{"formula": "atomic oxygen on the Mo(110) surface following a 116 L O2 exposure at 400 K", "xc": "kinetic Monte Carlo on r2SCAN (VASP)", "O adatom coverage [ML]": 0.79}
{"formula": "atomic oxygen on the Rh(111) surface following a 100 L O2 exposure at 300 K", "xc": "kinetic Monte Carlo on the mean of r2SCAN and BEEF-vdW", "O adatom coverage [ML]": 0.46}